Q: What does PBE+D3(BJ) give for a freestanding sheet of Ga4N3Cl3 (uniaxial ε = -1% along the shortest lattice translation) (remark: doubtful)?
A: The ionization energy is 6.5 eV.